{"compound": "NbVO5", "space_group": "C2/m, #12", "system": "titanium-on-niobium substitution, site fraction 1/6", "method": "DD-r2SCANH", "remark": "doubtful", "calculated widest gap near the Fermi level [eV]": 3.290}